DFT results

1. a-InZnO (In:Zn = 2:1), In atom (bonded to 6 O; to 5 O without the defect; 3.00 Å from the defect) at interstitial H (charge -1; as a hydroxyl; nearest metals Zn at 2.4 Å, Zn at 2.5 Å, In at 2.7 Å, In at 2.8 Å and In at 3.0 Å): HSE06 on r2SCAN geometries (remark: such values missed their lab check, which had only other elements; a learned potential made the glass; metals trap two of the electrons, and in HSE06 such forms are almost never as stable as charge +1; includes a lasting rearrangement of the glass) ¹¹⁵In quadrupolar coupling constant C_Q -176 MHz
2. a-InZnO (In:Zn = 5:1), In atom (with a share of the trapped electrons; neighbours O at 2.04, 2.12 and 2.29 Å; nearest metal In at 3.03 Å; 1.57 Å from the defect) at an O vacancy (charge 0; the missing O was bonded to 3 In; nearest metals In at 1.6 Å, In at 1.9 Å, In at 2.1 Å, In at 3.6 Å and In at 3.6 Å): HSE06 on r2SCAN geometries (remark: such values missed their lab check, which had only other elements; a learned potential made the glass; the sign means little, as η is near 1) ¹¹⁵In quadrupolar coupling constant C_Q -354 MHz, η_Q 0.91
3. amorphous In-Ga oxide (In:Ga = 2:1), In atom (bonded to 5 O and 1 H; to 6 O without the defect; 2.18 Å from the defect) at an O vacancy holding one H (charge +1; as H on metal; the missing O was bonded to 3 In and 1 Ga; nearest metals In at 2.2 Å, In at 2.2 Å, In at 2.2 Å, Ga at 2.3 Å and Ga at 4.0 Å): LAK on r2SCAN geometries (remark: such values missed their lab check, which had only other elements; a learned potential made the glass) ¹¹⁵In quadrupolar coupling constant C_Q -341 MHz